crystal; space group; case; lab value; theory; remark; result
rhombohedral AlLaO3; R-3c, rhombohedral; -; static permittivity 23 (rhombohedral perovskite, 298 K); DFT (PBEsol); doubtful; static relative permittivity 26.7
SnTi2Sr3O9; P4/mmm, tetragonal; -; -; PBE0; -; calculated lowest direct bandgap 4.448 eV
Zn2MgO3; P-3m1, trigonal; -; -; PBE+D4; -; mean atomic volume 9.7 Å3/atom
TiCl4; P2/c, monoclinic; under biaxial strain of -2.4% in the (001) plane; -; PET-MAD-S 1.6+D3(BJ) (machine-learned potential); -; "energy difference ΔE with respect to the unstrained lattice 2.603 meV per atom; mean in-plane normal stress in the tension-positive convention -0.730 GPa"
MnMgO2; Cm, monoclinic; -; -; DFT (PBE); "not the ground state; without LO-TO splitting"; maximum zone-center phonon frequency (no LO-TO splitting) 533 cm-1
ordered Sn0.5Ge0.5Bi2Te4; C2/m, monoclinic; -; -; DFT (LDA); -; calculated E_gap 0.37 eV
Pb2TiZrO6; P4/mmm; -; -; DFT (PBEsol); doubtful: it includes the strain energy of another functional's geometry; ΔEf -2.45 eV atom⁻¹
Li4C2N3F3; P-62m, hexagonal; -; -; PBE+D3(BJ); -; mean atomic volume 10.0 Å3/atom
ordered Zr0.75Ti0.25N; R-3m, rhombohedral; -; -; DFT (PBEsol); -; "cell parameter a 3.166 Å; c lattice constant 30.95 Å; density ρ 6.999 g/cc; ⟨dNN⟩ 2.226 Å"
Hg3S2Te; P3m1, trigonal; in the Cd3S2Te lattice; -; PET-OMat-S (machine-learned potential); -; incompressibility 47 GPa
Zn3S2Se; P3m1, trigonal; at 6 GPa; -; PW91; -; mh* (harmonic average over directions) 0.331 m₀
NbLiBr3; P63/mmc, hexagonal; -; -; SevenNet-l3i5 (machine-learned potential); doubtful: it relaxed to a cell whose proportions differ from the given one's by over 8%; mean atomic volume 35.2 Å3/atom